First-principles data

gaseous Te(NH2)(NHtBu)⁻, doublet, anion of: amido(tert-butylamido)tellurium | ωB97X-D3(BJ) | ZPE: 4.390 eV
gaseous Se(NHMe)(NEtMe)⁺, doublet, cation of: (ethylmethylamido)(methylamido)selenium | ωB97X-D3(BJ) (remark: the ion is at best metastable) | ZPE: 4.529 eV
gaseous Cu(dmae)2, name: bis(2-dimethylaminoethoxo)copper | ωB97X-D3(BJ) | ZPE: 7.957 eV
gaseous B(NH2)(NHtBu)2⁺, doublet, cation of: aminobis(tert-butylamino)borane | ωB97X-D3(BJ) | ZPE: 8.453 eV
gaseous SePhCl⁺, doublet, cation of: chloro(phenyl)selenium | ωB97X-D3(BJ) | ZPE: 2.530 eV
gaseous Hf(OMe)4(thf), name: tetramethoxo(tetrahydrofuran)hafnium | ωB97X-D3(BJ) | ZPE: 7.790 eV
gaseous IrCp(vtms)(CO), name: carbonyl(cyclopentadienyl)(vinyltrimethylsilane)iridium | ωB97X-D3(BJ) | ZPE: 6.847 eV
gaseous Sb(NCO)3⁻, doublet, anion of: tris(isocyanato)antimony | ωB97X-D3(BJ) | ZPE: 1.042 eV
gaseous Mg(SiMe3)Cl⁻, doublet, anion of: chloro(trimethylsilyl)magnesium | ωB97X-D3(BJ) | ZPE: 3.043 eV
gaseous Hf(OMe)4(py), name: tetramethoxo(pyridine)hafnium | ωB97X-D3(BJ) | ZPE: 7.011 eV
gaseous Co(tBu-dad)2⁺, triplet, cation of: bis(1,4-di-tert-butyl-1,4-diazabutadiene)cobalt | ωB97X-D3(BJ) | ZPE: 15.915 eV
gaseous SeMePh, name: methyl(phenyl)selenium | ωB97X-D3(BJ) | ZPE: 3.530 eV
gaseous YPhCl2⁺, doublet, rearranged, cation of: dichloro(phenyl)yttrium | ωB97X-D3(BJ) | ZPE: 2.516 eV
gaseous TiCl4(py)⁺, doublet, cation of: tetrachloro(pyridine)titanium | ωB97X-D3(BJ) | ZPE: 2.668 eV
gaseous La(NH2)(NMe2)2⁻, doublet, anion of: amidobis(dimethylamido)lanthanum | ωB97X-D3(BJ) | ZPE: 4.981 eV
gaseous CrO2(OH)(OiPr)⁻, doublet, anion of: hydroxo(isopropoxo)dioxochromium | ωB97X-D3(BJ) | ZPE: 3.221 eV